Computed values

According to r²SCAN, IrCrVSi (F-43m, cubic) has an E_form of -0.48 eV atom⁻¹.
At the LDA level, a (11-20) film of TlCdInBr6 (about 10 Å thick) shows a computed minimum direct energy gap of 2.662 eV.
At the r2SCAN+rVV10 level, a nanosheet of MoSSe (Pnnm, orthorhombic) (3 monolayers) shows a VBM depth below vacuum of 5.41 eV.
At the r²SCAN level, RuPt (R-3m) shows an atomic volume of 14.4 Å³/atom.
At the r²SCAN level, SiGe5O12 (Cm) shows an electron effective mass m* of 0.45 mₑ.
According to r²SCAN, an Au_As center in CdAs₂ (I4₁22, tetragonal) (1 in every 16 substituted) has a lattice parameter a of 8.073 Å, a lattice parameter c of 4.696 Å, a mean dopant–neighbour distance over the 4 closest atoms of 2.675 Å and a lattice volume change on a per-atom basis of 0.258 %.
According to rVV10, a nanosheet of Sc₂O₂ClBr (Pmm2, orthorhombic) (1-layer-thick film) has a directionally averaged hole effective mass (harmonic mean) of 1.124 mₑ.
According to PBEsol, the (0 1 0) surface of ZnAuCaSr (Amm2, orthorhombic) (slab thickness = 6.5 Å) has a computed E_gap of 0.00 eV.
At the PBEsol level, the (0 0 1) surface of Rh₂Mo (Pnma, orthorhombic) (slab thickness = 12.3 Å) shows a surface energy σ of 3.21 J/m^2.
According to optB88-vdW, a neutral V_Hf center in NiHf₄Si (P4/mcc, tetragonal) (24-atom cell, μi = μi(pure element)) (remark: doubtful: it includes the strain energy of another functional's geometry) has a formation energy E_f of 3.00 eV.
According to OFR2, a neutral Cu_Ru center in Cu₃RuS₄ (I-42m, tetragonal) (32-atom cell, μi = μi(pure element)) (remark: doubtful: it includes the strain energy of another functional's geometry) has a formation energy E_f of 0.30 eV.
At the HSE06 level, the (0001) surface of Nb₃C₂ (R-3c, rhombohedral) (slab thickness = 7.5 Å) shows a computed E_gap of 0.00 eV.
According to r²SCAN, GaZn₂Ca₃ (P4/mmm, tetragonal) has an atomic volume of 24.4 Å³/atom.
In experiments on CdTe (F-43m), the ionisation energy is 5.72 eV. At the HSE06 level, the (001) surface of CdTe (Pnma) (7.7 Å film) (remark: doubtful: the cells may differ in a second way, such as a distortion that only some of them made, so their differences needn't come from the stated change) shows a VBM depth below vacuum of 5.99 eV.
According to r²SCAN, Au₃Pt (Pmm2, orthorhombic) has a near-Fermi-level density of states (DOS, window half-width ≈ 0.4 eV) of 0.406 states/eV per atom.
At the vdW-DF2 level, a Sb_Se center (site 2 of 8) in SnZrHf₂Se₈ (P3m1, trigonal) (1 in every 24 substituted) (remark: doubtful) shows a substitution energy E_sub of 2.35 eV.